Calculated properties

compound; space group; functional; result
monoclinic NiIrTe4; P2/m; r2SCAN+rVV10; "interband ε2 (3 eV) 11; interband ε2 (5 eV) 7.3"
tetragonal CuMg2GeSe4; I-42m; r2SCAN+rVV10; "interband ε2 (0.5 eV) 0.00; interband ε2 (0.75 eV) 0.00; interband ε2 (1 eV) 0.99; interband ε2 (1.25 eV) 4.9; interband ε2 (1.5 eV) 5.2; interband ε2 (2 eV) 2.2"